Calculated properties

diamond cubic Si [Fd-3m], B–vacancy pair, charge -1, spin 1, about C3v symmetry, nucleus: Si with 4 Si at 2.36 to 2.37 Å, 2.37 Å from the atom with the most spin, mean of 6 alike / PBEsol on HSE06 geometries (remark: the isotropic part lacks core polarization) / isotropic part of the ²⁹Si hyperfine tensor -8.70 MHz / ²⁹Si anisotropic hyperfine parameter b (with A∥ = a + 2b) -2.22 MHz
conversion of surface-bound Al(CH3)2 and RuCl4 into surface-bound Al(CH3)2Cl and RuCl3 on Ru(0001) / harmonic transition-state theory on r2SCAN+rVV10//rev-vdW-DF2 (remark: the same calculation in rev-vdW-DF2 missed its lab check on barriers; only an estimate, as no saddle converged) / common logarithm of the rate constant of the forward reaction in s⁻¹ per site, at 200 °C and unit coverages 7.4 / common logarithm of the rate constant of the forward reaction in s⁻¹ per site, at 300 °C and unit coverages 8.3 / common logarithm of the rate constant of the forward reaction in s⁻¹ per site, at 400 °C and unit coverages 8.9 / common logarithm of the rate constant of the back reaction in s⁻¹ per site, at 300 °C and unit coverages 11.6
cobalt at the coincidence-lattice interface of copper (111) with the (0001) face of β-phase Si3N4, one solute atom per 0.50 nm², matched at 9:1 surface cells, rotated by 0°, Si3N4 strained by -0.3% and -0.3% / DFT-PBEsol (remark: the same calculation in r2SCAN missed its lab check; an idealized interface, with no sites tried inside the Si3N4; the conductor would break within itself first; the fracture surfaces are metastable) / effect of solute on work of separation, per solute atom, Rice-Wang (positive = cohesion-enhancing, negative = embrittling), Cu-side fracture surface carrying the solute 0.47 eV
an isolated pair of neutral Os atoms, lowest electronic state found, relative to the separate atoms / scalar-relativistic LDA (remark: not checked against measurements) / pair interaction energy at an interatomic distance of 1 Å 286.8 eV